Simulation summary

With DFT-PBE, we obtain for otavite (CdCO3) (R-3c) an effective mass of electrons of 0.56 m_e.